Computed values

| Crystal | Space group | Case | Method | On-site force constant of V (softest direction) [eV/Å²] | On-site force constant of V (intermediate direction) [eV/Å²] | On-site force constant of V (stiffest direction) [eV/Å²] |
|---|---|---|---|---|---|---|
| MgO | #225 | vanadium on the Mg site, defect charge +1, spin magnetic moment 2 μB | r2SCAN | 20.8 | 20.8 | 23.4 |